Calculated properties

| crystal | space group | system | method | ionization potential (IP) [eV] | measured |
|---|---|---|---|---|---|
| ordered W0.875Mo0.125Se2 | P-6m2 | (0001) surface, outermost layer 4 Se, subsurface 4 W, from the bulk band edges | HSE06 | 5.2 | - |
| Ca3Al2P4 | C2/c | (110) surface, outermost layer Ca, subsurface P, from the bulk band edges | HSE06 | 3.8 | - |
| t-selenium | - | (10-10) surface, outermost layer Se, subsurface Se and Se, from the bulk band edges | HSE06 | 5.5 | Se (P3121): ionisation energy 6 eV (photoemission threshold) |
| C4H6O7Sr | P21 | (10-1) surface, ending in H (out of CH) over 2 O, H, H, O, C, C (out of CH) and H, from the bulk band edges | HSE06 | 8.2 | - |
| Ni2Ge3O8 | C2/m | (100) surface, outermost layer Ni, subsurface 2 O, from the bulk band edges | r2SCAN+U | 5.8 | - |
| tetragonal perovskite strontium tantalum oxynitride | - | (101) surface, outermost layer a half layer of SrN, subsurface O, from the bulk band edges | HSE06 | 5.5 | - |
| Ag2Cu(NO3)4 | P-1 | (100) surface, outermost layer 2 O (out of NO3), subsurface NO, a half layer of O and N, from the bulk band edges | HSE06 | 8.1 | - |
| molybdenyl nitrate | P2_1/c | (100) surface, outermost layer O, subsurface ON, from the bulk band edges | r2SCAN+rVV10 | 8.7 | - |